Q: What does DFT-HSE06 give for a V6WO12(10-11) slab in #148 (slab thickness = 11.2 Å) (remark: doubtful)?
A: The EA is 3.62 eV.